Calculated properties

cadmium interstitial in amorphous Si3N4, q = +1, ensemble mean over amorphous models, lowest-energy site in each by DFT (r2SCAN) (remark: this method missed its lab check; a learned potential made the glass; the guest binds to a flaw of the glass in some cells; charge or spin leaves the guest in some cells) → NN distance around Cd 2.22 Å